DFT results

When gaseous SiH2Ph⁻ (singlet, anion of: dihydrido(phenyl)silicon) is calculated with ωB97X-D3(BJ), the silicon–hydrogen distance (centre to ligand) is 1.535 Å, the silicon–carbon distance (centre to ligand) is 1.931 Å, the θ(C–Si–H) is 97 ° and the bond angle ∠(H–Si–H) is 96 °.
We ran rev-vdW-DF2 on a bilayer of H-WSTe (Te-W-S from the bottom) on MoSe2 sliding from AbA BcB to AbA CaC stacking (stacking written from the bottom layer up, anion sites capitalized, lattice mismatch fully accommodated by strain) (remark: not checked against measurements; sensitive to the choice of valence shells) and found that its interlayer binding energy for AbA CaC stacking is 23.50 meV/Å^2, its interlayer slip barrier from AbA CaC stacking is 21.54 meV per unit cell, its interlayer slip barrier per unit area from the AbA CaC-stacked structure is 2.256 meV/Å^2, its sliding barrier (out of AbA BcB stacking) is 11.71 meV per unit cell and its maximum interlayer shear stress for sliding out of AbA CaC stacking is 557 MPa.
We ran HSE06 hybrid DFT on O interstitial in amorphous InGaZnO₄ (cooling rate 270 K/ps) (at a site where it rests at charge 0 as a peroxide ion, with O bonded to In at 2.16 Å, In at 2.19 Å, Zn at 2.37 Å, and O bonded to Zn at 1.96 Å, Zn at 2.06 Å) (remark: a learned potential made the glass; not checked against measurements, and a related check on crystals missed; the RPA puts such levels lower in energy; one site in one model) and found that its (2-/0) level's depth below the conduction band minimum is 0.89 eV.
We ran PBE0-D3(BJ)//ωB97X-D3(BJ) on the gas-phase dissociative ionization e⁻ + AlMe(OiPr) → Al(OiPr) + CH3⁺ + 2 e⁻ (remark: not checked against measurements) and found that its thermochemical threshold at 0 K is 11.45 eV.
We ran r2SCAN on HSE06 geometries on interstitial C in 4H-SiC (4H polytype, charge -1, spin 1/2, about Cs symmetry, nucleus: C with 4 Si at 1.86 to 1.89 Å, 2.79 Å from the atom with the most spin, mean of 2 alike) (remark: in a test radical the isotropic part was over 25% off the all-electron value) and found that its carbon-13 contact hyperfine coupling is 17.3 MHz and its ¹³C anisotropic hyperfine parameter b (A∥ = a + 2b) is 2.54 MHz.
We ran DFT (PBEsol) on non-polar orthorhombic (Pbcn) HfO2 with Zr on 50% of the cation sites, with the dopants filling adjacent cation planes in turn, normal to the polar phase's b axis (Hf₁₆Zr₁₆O₆₄ supercell, zero stress) and found that its shortest lattice parameter of the pseudocubic cell is 4.945 Å, its intermediate axis length of the pseudocubic unit cell is 5.199 Å and its long-axis lattice parameter of the pseudocubic cell is 5.696 Å.
When substitutional B on the Al site at the (111) intrinsic stacking fault in AlSb (No. 216) (charge state 0) is calculated with r2SCAN (VASP) (remark: not checked against measurements; no larger than its uncertainty), the change in the fault energy per 1% of sites (of the Al sites, estimated for a dilute random solution) is 0.0 mJ/m².
When the Σ85 (760)[001] symmetric tilt grain boundary in fcc Rh is calculated with r2SCAN meta-GGA (remark: a lower structure may exist; may depend on the cell's size), the minimum Rh-Rh separation is 2.42 Å.
When the reaction Si-O + HCl → Si-Cl + H-O of one molecule with one Si-O bond in non-crystalline silicon oxycarbide containing 9 atom % C but no H (simulation cell Si₄₂C₁₀O₆₄) (at one 1.68 Å bond picked for a low product, with the attacked Si bonded to 3 O and 1 C, and the leaving O to 2 Si at an angle of 125° to the bond, before the molecule comes) is calculated with r2SCAN+rVV10 (remark: the glass is a bond-switching model), the net Bader charge of the silicon atom under attack is 3.14 e and the atoms-in-molecules (AIM) net charge of the leaving oxygen is -1.61 e.
We ran transition-state theory on rev-vdW-DF2//r2SCAN+rVV10 on the reaction O-H* + SiMe3(NMe2) → O-SiMe3* + HNMe2 (SiMe3(NMe2) = (dimethylamino)trimethylsilane) on GaN(0001), with OH on three in four of the top Ga atoms and H2O on the rest (1.05 nm² cell, gas at 10 Pa) (remark: this method missed its lab check on sticking probabilities; the polar slab has an unscreened field; the saddle may be that of another motion; the slab has a lower form; with estimated vibrations) and found that its log10(r_net / s⁻¹) per site at 150 °C, competing reactions neglected is -16.3, its log10(r_net / s⁻¹) per site at 250 °C, competing reactions neglected is -14.1, its log10(r_net / s⁻¹) per site at 350 °C, competing reactions neglected is -12.6 and its log10(r_net / s⁻¹) per site at 450 °C, competing reactions neglected is -11.6.
We ran scalar-relativistic CCSD(T) on the calcium–iron neutral-atom pair in isolation (lowest state found, E(AB) − E(A) − E(B)) (remark: not checked against measurements) and found that its interatomic potential at 1.1 Å is 38.29 eV, its interatomic potential at 1.2 Å is 23.99 eV, its interatomic potential at 1.3 Å is 15.10 eV, its interatomic potential at 1.4 Å is 9.759 eV, its interatomic potential at 1.5 Å is 6.347 eV and its interatomic potential at 1.6 Å is 4.335 eV.
We ran harmonic transition-state theory on RPBE//rev-vdW-DF2 on the reaction RuCp2* → Ru(Cp)* + (Cp)* on Ru(0001) precovered with 1.9 (Cp) per nm² (1.59 nm² cell) (remark: DFT didn't follow the whole path; may be too fast, as any rise to the separated fragments isn't counted; the reactant is unbound in this method, so this means little) and found that its lg(k_fwd/s⁻¹) at 200 °C is -11.0, its lg(k_fwd/s⁻¹) at 300 °C is -6.9 and its lg(k_fwd/s⁻¹) at 400 °C is -4.0.